At the HSE06 with spin–orbit coupling level, the Ge-site Ga impurity in an a-Ti0.50(Si,Ge)0.50 film contacting Si0.5Ge0.5 (site 1 of sample 13, coordination shell of 5 Ti and 1 Ge) shows an energy change on segregation from the bulk of -0.889 eV and a ΔSBH for electrons of -0.0803 eV.

At the HSE06 with spin–orbit coupling level, a-Ti0.50Si0.50/Si (wide contact sample 8, dopant: S_Si, plane 4, site 6, NN: 4 Si) shows an energy change on segregation from the bulk of -1.63 eV and a ΔSBH for electrons of -0.460 eV.

According to HSE06 with spin–orbit coupling, carbon replacing silicon at site 6, surrounded by 4 Ti, 1 Ge and 1 Si, in an amorphous Ti0.50(Si,Ge)0.50 film contacting Si0.5Ge0.5 (sample 12) has an energy change on segregation from the bulk of -0.703 eV and a ΔSBH for electrons of -0.0659 eV.

According to PET-MAD (a learned potential, unrelaxed), substitutional Sb on Si site 2 (2 Ti and 4 Si neighbors) in layer 1 of the a-Ti0.50Si0.50/Si interface (sample 19) has an energy change on segregation from the bulk of -0.239 eV.

At the PET-MAD (a learned potential, unrelaxed) level, B for Si in plane 4 (site 2, with 3 Ge and 1 Si as neighbours) at a contact of amorphous Ti0.33(Si,Ge)0.67 on Si0.5Ge0.5, sample 4 shows an energy change on segregation from the bulk of -0.0351 eV.

At the r²SCAN (VASP, relaxed) level, the Se impurity with 3 titanium and 7 silicon neighbours in a cavity of the amorphous Ti0.50Si0.50 overlayer contacting the Si substrate (site 2 of wide sample 2) shows an energy change on segregation from the bulk of -2.18 eV, a ΔSBH for electrons of -0.00475 eV and a dopant-induced volume change of 27.9 Å³.

At the r²SCAN (our DFT code, unrelaxed) level, the selenium dopant occupying germanium site 3 in atomic plane 1, surrounded by 1 Ti, 2 Ge and 1 Si atoms, in sample 2 of the interface between Si0.5Ge0.5 and amorphous Ti0.33(Si,Ge)0.67 shows an energy change on segregation from the bulk of -1.62 eV and a ΔSBH for electrons of -0.609 eV.

According to HSE06 with spin–orbit coupling, the In_Si defect coordinated to 2 Ge and 2 Si at site 1 in plane 4 of Si0.5Ge0.5/a-Ti0.50(Si,Ge)0.50 junction sample 17 has an energy change on segregation from the bulk of -0.484 eV and a ΔSBH for electrons of 0.780 eV.

At the r²SCAN (VASP, relaxed) level, Ga for Si in plane 2 (site 1, with 4 Si as neighbours) at a contact of amorphous Ti0.50Si0.50 on Si, sample 23 shows an energy change on segregation from the bulk of -0.454 eV, a ΔSBH for electrons of 0.219 eV and a dopant-induced volume change of -0.157 Å³.

According to PET-MAD (a learned potential, unrelaxed), substitutional In on Si site 4 (1 Ti and 4 Si neighbors) in layer 3 of the a-Ti0.50Si0.50/Si interface (sample 9) has an energy change on segregation from the bulk of -0.815 eV.

According to r²SCAN (VASP, relaxed), P for Si in plane 3 (site 2, with 2 Ge and 2 Si as neighbours) at a contact of amorphous Ti0.50(Si,Ge)0.50 on Si0.5Ge0.5, sample 12 has an energy change on segregation from the bulk of -0.521 eV, a ΔSBH for electrons of -0.821 eV and a dopant-induced volume change of -0.314 Å³.

According to PET-MAD (a learned potential, unrelaxed), antimony replacing silicon at site 9, surrounded by 3 Ti, 3 Ge and 1 Si, in an amorphous Ti0.50(Si,Ge)0.50 film contacting Si0.5Ge0.5 (sample 7) has an energy change on segregation from the bulk of -0.17 eV.

At the HSE06 with spin–orbit coupling level, As for Si in plane 4 (site 1, with 1 Ge and 3 Si as neighbours) at a contact of amorphous Ti0.33(Si,Ge)0.67 on Si0.5Ge0.5, sample 4 shows an energy change on segregation from the bulk of -0.374 eV and a ΔSBH for electrons of -0.634 eV.

According to r²SCAN (our DFT code, on VASP's structure), substitutional P on Si site 2 (2 Ti and 3 Si neighbors) in layer 2 of the a-Ti0.50Si0.50/Si interface (sample 14) has an energy change on segregation from the bulk of -0.544 eV and a ΔSBH for electrons of -0.103 eV.

According to r²SCAN (our DFT code, on VASP's structure), substitutional B on Si site 2 (4 Ti and 4 Si neighbors) in the film of the amorphous Ti0.50Si0.50/Si contact (sample 3) has an energy change on segregation from the bulk of -0.218 eV and a ΔSBH for electrons of 0.0593 eV.

According to r²SCAN (our DFT code, on VASP's structure, spin orbit: False), In substituting for Si in plane 4 (site 1, 4 Si neighbors) at the a-Co0.50Si0.50/Si interface, sample 1 has an energy change on segregation from the bulk of -0.512 eV and a ΔSBH for electrons of 0.056 eV.

According to PET-MAD (a learned potential, unrelaxed), substitutional Al on Si site 11 (7 Ti and 2 Si neighbors) in the film of the amorphous Ti0.50Si0.50/Si contact (sample 7) has an energy change on segregation from the bulk of 0.0456 eV.

At the r²SCAN (VASP, relaxed) level, the sulfur dopant occupying germanium site 3 in atomic plane 1, surrounded by 3 Ti, 2 Ge and 1 Si atoms, in sample 2 of the interface between Si0.5Ge0.5 and amorphous Ti0.50(Si,Ge)0.50 shows an energy change on segregation from the bulk of -2.08 eV, a ΔSBH for electrons of 0.105 eV and a dopant-induced volume change of 4.48 Å³.

According to r²SCAN (VASP, relaxed), substitutional Sb on Si site 2 (1 Zr and 4 Si neighbors) in layer 2 of the a-Zr0.50Si0.50/Si interface (sample 2) has an energy change on segregation from the bulk of -1.04 eV, a ΔSBH for electrons of -0.227 eV and a dopant-induced volume change of 7.91 Å³.

According to r²SCAN (VASP, relaxed), Sn for Si in the film (site 7, with 7 Ti and 1 Si as neighbours) at a contact of amorphous Ti0.50Si0.50 on Si, sample 15 has an energy change on segregation from the bulk of -0.238 eV, a ΔSBH for electrons of -0.015 eV and a dopant-induced volume change of 3.16 Å³.

According to r²SCAN (VASP, relaxed), substitutional Sb on Si site 1 (1 Ni and 3 Si neighbors) in the film of the amorphous Ni0.50Si0.50/Si contact (sample 3) has an energy change on segregation from the bulk of -0.774 eV, a ΔSBH for electrons of -0.176 eV and a dopant-induced volume change of 8.25 Å³.

According to r²SCAN (our DFT code, on VASP's structure, spin orbit: False), the tin dopant occupying germanium site 4 in atomic plane 1, surrounded by 3 Ti, 2 Ge and 1 Si atoms, in sample 9 of the interface between Si0.5Ge0.5 and amorphous Ti0.50(Si,Ge)0.50 has an energy change on segregation from the bulk of -0.106 eV and a ΔSBH for electrons of 0.100 eV.

According to r²SCAN (VASP, relaxed), P substituting for Si in plane 4 (site 1, 4 Si neighbors) at the a-Zr0.50Si0.50/Si interface, sample 3 has an energy change on segregation from the bulk of -0.366 eV, a ΔSBH for electrons of -0.690 eV and a dopant-induced volume change of -0.630 Å³.

According to r²SCAN (VASP, relaxed, k points: 4, spin orbit: False), the In_Si defect coordinated to 2 Ge and 2 Si at site 2 in plane 2 of Si0.5Ge0.5/a-Ni0.50(Si,Ge)0.50 junction sample 1 has an energy change on segregation from the bulk of -0.535 eV, a ΔSBH for electrons of 0.205 eV and a dopant-induced volume change of 5.04 Å³.

At the r²SCAN (VASP, relaxed) level, P substituting for Si in plane 2 (site 1, 4 Si neighbors) at the a-Ni0.50Si0.50/Si interface, sample 3 shows an energy change on segregation from the bulk of -0.978 eV, a ΔSBH for electrons of -0.562 eV and a dopant-induced volume change of -0.849 Å³.

At the r²SCAN (VASP, relaxed) level, Sb for Si in plane 2 (site 1, with 4 Si as neighbours) at a contact of amorphous Co0.50Si0.50 on Si, sample 4 shows an energy change on segregation from the bulk of -0.739 eV, a ΔSBH for electrons of -0.341 eV and a dopant-induced volume change of 7.54 Å³.

According to PET-MAD (a learned potential, unrelaxed), sample 4 of the junction between amorphous Hf0.50Si0.50 and the underlying Si with one Se atom in an interstice of the film (site 3, coordination shell of 2 Hf and 5 Si) has an energy change on segregation from the bulk of 2.84 eV.

At the r²SCAN (VASP, relaxed, k points: 4, spin orbit: False) level, substitutional In on Si site 4 (1 Hf and 4 Si neighbors) in layer 2 of the a-Hf0.50Si0.50/Si interface (sample 4) shows an energy change on segregation from the bulk of -1.73 eV, a ΔSBH for electrons of 0.173 eV and a dopant-induced volume change of 9.54 Å³.

At the PET-MAD (a learned potential, unrelaxed) level, Al substituting for Si in plane 3 (site 1, 4 Si neighbors) at the a-Mo0.33Si0.67/Si interface, sample 1 shows an energy change on segregation from the bulk of 0.139 eV.

At the r²SCAN (VASP, relaxed, k points: 4) level, As for Si in plane 5 (site 1, with 4 Si as neighbours) at a contact of amorphous Ti0.50Si0.50 on Si, sample 3 shows an energy change on segregation from the bulk of -0.0647 eV, a ΔSBH for electrons of -0.390 eV and a dopant-induced volume change of 0.758 Å³.

At the PET-MAD (a learned potential, unrelaxed) level, sample 1 of the junction between amorphous Pt0.50Si0.50 and the underlying Si with one P atom in an interstice of the film (site 1, coordination shell of 4 Pt and 2 Si) shows an energy change on segregation from the bulk of 1.35 eV.